DFT results

Crystal  Space group  Case  Functional  Remark  Principal ¹⁷O hyperfine value (smallest in size) [MHz]  Principal ¹⁷O hyperfine value (middle in size) [MHz]  Principal ¹⁷O hyperfine value (largest in size) [MHz]  Core-polarization part of the isotropic ¹⁷O hyperfine coupling [MHz]
monoclinic HfO<sub>2</sub>  P2<sub>1</sub>/c  molybdenum interstitial defect (Mo<sub>i</sub>), charge -3, spin 1/2, about C1 symmetry, nucleus: O with 3 Hf at 2.05 to 2.10 Å, 2.97 Å from the atom with the most spin  HSE06 hybrid DFT  this charge is never the stable one  -26.4  -26.6  -47.0  5.17
α-quartz SiO<sub>2</sub>  P3<sub>2</sub>21  hydrogen–nitrogen complex (H<sub>i</sub>–N<sub>O</sub>), charge -1, spin 1/2, about C1 symmetry, nucleus: O with 2 Si at 1.59 to 1.66 Å, 2.58 Å from the atom with the most spin  HSE06 hybrid DFT  this charge is never the stable one  -139  -140  -156  1.52
alpha-Al<sub>2</sub>O<sub>3</sub>  R-3c  tungsten interstitial defect (W<sub>i</sub>), charge +1, spin 1/2, about Ci symmetry, nucleus: O with 4 Al at 1.86 to 2.22 Å and 1 W at 2.13 Å, 2.13 Å from the atom with the most spin, mean of 2 alike  HSE06 hybrid DFT  -  3.31  5.22  -13.7  3.29
baddeleyite (ZrO<sub>2</sub>)  -  vacancy–fluorine complex (VO–FO), charge 0, spin 1/2, on the O site with 4 Zr at a mean 2.21 Å and the O site with 3 Zr at a mean 2.09 Å, about C1 symmetry, nucleus: O with 4 Zr at 2.13 to 2.31 Å, 3.95 Å from the atom with the most spin  HSE06 hybrid DFT  -  -0.26  -0.58  -9.27  1.72